Simulation summary

We ran GGA-PBEsol on ZrTaC2 (P-3m1) ((3,3) superlattice) and found that its elastic-constant Debye temperature T_D is 643.1 K.